{"compound": "CaCo2SiP", "space_group": "I4mm, tetragonal", "system": "neutral point defect Co_Si, 25-atom supercell, referenced to the pure elements", "method": "SevenNet-l3i5 (machine-learned potential)", "formation energy [eV]": 1.75}